DFT results

Compound & Method & d(B_ads–Mo_surf), shortest [Å] \\
\hline
atomic B adsorbed on Mo(110) & rev-vdW-DF2 & 2.09 \\